formula; space group; theory; calculated band gap [eV]
Nb1 Rh2 Ta5; P-4m2; HSE06; 0.00